First-principles data

Task: estimate the r2SCAN result for Co6BSnPb (P4/nmm) (remark: doubtful: it includes the strain energy of another functional's geometry).
Answer: formation enthalpy 0.23 eV atom⁻¹

Q: What does PBEsol give for Mn6In2N (P4/mmm, #123)?
A: The formation enthalpy is 0.01 eV atom⁻¹.

Task: estimate the OFR2 result for SrPb2Te3 (P-3m1, #164).
Answer: formation enthalpy -0.92 eV atom⁻¹

Q: What does PET-OMat-S (machine-learned potential) give for Mn3Co (I4/mmm, #139)?
A: The formation enthalpy is -0.07 eV atom⁻¹.

Q: What does LDA give for InAl2NAs2 (P3m1, #156) (remark: doubtful: it includes the strain energy of another functional's geometry)?
A: The formation enthalpy is -0.33 eV atom⁻¹.

Task: estimate the PBEsol result for In3Al3As4P2 (Cm, #8).
Answer: formation enthalpy -0.32 eV atom⁻¹

Task: estimate the HSE06 result for Sr2Au2Bi (P4/mbm).
Answer: formation enthalpy -0.74 eV atom⁻¹

Experiment gives Zr2Si (CuAl2 type, I4/mcm) a formation enthalpy of -50 kcal/mol (298 K).
Q: What does HSE06 give for Zr2Si (P4/nmm, #129) (remark: doubtful: it includes the strain energy of another functional's geometry)?
A: The formation enthalpy is -0.73 eV atom⁻¹.

Task: estimate the r2SCAN result for Cu3Ga (Fm-3m).
Answer: formation enthalpy -0.09 eV atom⁻¹

Experiment gives CdTiO3 (α) a formation enthalpy of -294.42 kcal/mol, or -2.5535 eV/atom (298 K).
Q: What does PBEsol give for CdTiO3 (I4/mcm)?
A: The formation enthalpy is -2.29 eV atom⁻¹.

Task: estimate the SCAN result for Hf2TaMn3 (R-3m, #166) (remark: doubtful: it includes the strain energy of another functional's geometry).
Answer: formation enthalpy -0.13 eV atom⁻¹

Q: What does r2SCAN+rVV10 give for Nb2Pd (P4/nmm)?
A: The formation enthalpy is -0.24 eV atom⁻¹.

Task: estimate the HSE06 result for Ti3Mo5 (Im-3m, #229) (remark: doubtful: it includes the strain energy of another functional's geometry).
Answer: formation enthalpy 0.00 eV atom⁻¹

Q: What does r2SCAN give for K3RbZnP2 (R3m, #160)?
A: The formation enthalpy is -0.51 eV atom⁻¹.

Task: estimate the AM05 result for Ti4CrMoCo2 (P4/mmm, #123) (remark: doubtful: it includes the strain energy of another functional's geometry).
Answer: formation enthalpy -0.20 eV atom⁻¹

Q: What does MS2 give for AcInOTe2 (P4/nmm) (remark: doubtful: it includes the strain energy of another functional's geometry)?
A: The formation enthalpy is -1.67 eV atom⁻¹.